Calculated properties

According to r²SCAN, AsLa₆S₅ (C2/m, No. 12) has an average volume per atom of 26.2 Å^3/atom.
According to r²SCAN, AlLa₂Mn₂Na₂O₁₀ (I4mm, No. 107) has an average volume per atom of 11.1 Å^3/atom.
At the r²SCAN level, intermetallic Pt₂In₂Al (P3̄m1, No. 164) shows an average volume per atom of 18.5 Å^3/atom.
According to r²SCAN, CN₄Ta₅ (P6₃/mmc, No. 194) has an average volume per atom of 10.8 Å^3/atom.
According to r2SCAN+rVV10, MoN₄Si₂ (P6₃/mmc, No. 194) has an average volume per atom of 10.2 Å^3/atom.
According to r²SCAN, protactinium beryllium aluminum carbide (PaBeAl₃C₄) (Cm, No. 8) has an average volume per atom of 11.4 Å^3/atom.
At the r²SCAN level, Pd3Pt3SnSi2 (P-6) shows an average volume per atom of 15.4 Å^3/atom.
At the PBEsol level, intermetallic CeNi₂Cu₃ (P6/mmm, No. 191) shows an average volume per atom of 13.8 Å^3/atom.